First-principles data

r2SCAN run on amorphous In-Zn oxide (In:Zn = 1:5), Zn atom (bonded to 4 O; 3.56 Å from the defect) at an O vacancy (charge 0; the missing O was bonded to 2 In and 2 Zn; nearest metals Zn at 1.7 Å, In at 1.9 Å, In at 2.3 Å, Zn at 2.3 Å and Zn at 2.9 Å) (remark: not checked against measurements; a learned potential made the glass; it may ionize in a larger cell; with the core hole its sign may differ) finished: initial-state contribution to the Zn 1s binding energy shift from the average over Zn atoms in the defect-free film = -0.12 eV, initial-state contribution to the Zn 1s binding energy shift, referenced to the same atom with no defect present = -0.05 eV
r2SCAN run on a-Ga-Zn-O (cation ratio Ga:Zn = 1:2), Zn atom (with a share of the trapped electrons; neighbours O at 1.93, 1.98 and 2.08 Å; nearest metal Zn at 2.43 Å; 1.8 Å from the defect) at an O vacancy (charge 0; the missing O was bonded to 1 Ga and 3 Zn; nearest metals Zn at 1.4 Å, Zn at 1.8 Å, Zn at 1.8 Å, Ga at 3.2 Å and Zn at 3.2 Å) (remark: not checked against measurements; a learned potential made the glass; includes a lasting rearrangement of the glass; with the core hole its sign may differ) finished: initial-state contribution to the Zn 1s binding energy shift from the average over Zn atoms in the defect-free film = 0.49 eV, initial-state contribution to the Zn 1s binding energy shift, referenced to the same atom with no defect present = 0.66 eV